According to strained cells' stresses (r2SCAN+D4), As2Te2Se (R-3m) has a longitudinal modulus, as AMSET was given it of 62 GPa.
According to r2SCAN, static, by perturbation theory, AgAl3As2Te2 (P-4m2) has a largest static d for like polarisations of 26.27 pm/V and a powder-averaged static d of 19.23 pm/V.
At the r2SCAN+rVV10 level, the cubic BaCl2(331) surface (Fm-3m) shows a surface energy of 0.4 J/m2.
According to r2SCAN, La4N3F (Cmmm) has a resistivity at 300 K of a square wire 8 nm wide in r2SCAN, with any correction for spin-orbit coupling of 42.8 μΩ cm, a Drude lifetime of the electrons at 300 K in r2SCAN, with any correction for spin-orbit coupling of 8.1 fs, a phonon-limited resistivity at 77 K by Ziman's formula in r2SCAN, with any correction for spin-orbit coupling of 3.56 μΩ cm, a plasma energy in r2SCAN, with any correction for spin-orbit coupling of 4.29 eV, a rise of the phonon-limited resistivity with temperature at 300 K in r2SCAN, with any correction for spin-orbit coupling of 0.393 % per K and a ratio of the highest to the lowest resistivity by direction in r2SCAN, with any correction for spin-orbit coupling of 1.32.
According to r2SCAN, Ni2Co7 (P-31m) has a net magnetic moment of 1.6 μB/atom.
According to r2SCAN, ZnCu2GeSe2S2 (C2) (carriers: holes, per-atom: 0.05) has a superconducting temperature with 0.05 holes per atom in r2SCAN of 0.0 K, a superconducting temperature by anisotropic theory with 0.05 holes per atom in r2SCAN of 0.0 K, an electron-phonon coupling λ with 0.05 holes per atom in r2SCAN of 0.13 and a logarithmic mean energy of the phonons that couple with 0.05 holes per atom in r2SCAN of 14.1 meV.
At the r2SCAN+rVV10 level, W3Ta5 (P4/mmm) (wavelength: 1800, thickness: 10) shows a least plasma energy over polarisations of 5.65 eV, a ratio of the second-greatest to the greatest of the three principal plasma energies of 1, a reflectance at 1800 nm of 90 %, a plasmonic quality −ε1/ε2 at 1800 nm of 1.50, a lightness L* of 77 and a redness a* of -1.
At the r2SCAN level, V2Ba2O7 (P-1) shows an electronic permittivity of 3.41, a lowest optical vibration at Γ of 38 cm⁻¹ and a highest vibration at Γ, with the longitudinal shift of 954 cm⁻¹.
At the r2SCAN level, PdNi3Si4 (Pm) shows a density of 6.48 g/cm³, an energy above competing phases of 33 meV/atom, a cohesive energy of 5.05 eV/atom and a states at Fermi level of 0.26 per eV per atom.
At the linear response in r2SCAN level, Al2Mg (Fd-3m) (spin-orbit: if heavy) shows an electron-phonon coupling λ of 0.42.
According to r2SCAN, Pt3Te2 (R32) has a bulk modulus of 118 GPa.
According to r2SCAN, Al2Ca3As4 (C2/c) has a lattice thermal conductivity in its best direction at 300 K by the Boltzmann equation in r2SCAN of 2.31 W/(m K).